DFT results

formula, space group, method, static dielectric constant, observed
InSe, C2/m, r2SCAN and r2SCAN+rVV10, 13.3, InSe (phase not stated): static permittivity = 10.6
Zn2OSe, I-42d, DFT (r2SCAN), 11.1, -
ZnPd3O6, Cmmm, DFT (r2SCAN), 18.8, -
CaSn2F6, P-1, r2SCAN and r2SCAN+rVV10, 12.3, -
MgAlO(PO4), P2_1/c, DFT (r2SCAN), 5.2, -
CuGaF6, R-3, r2SCAN and HSE06, 6.6, -
PdSi3P4, I-42m, DFT (r2SCAN), 20.0, -
BaTi3(BO3)4, C2, r2SCAN+U and HSE06, 14.5, -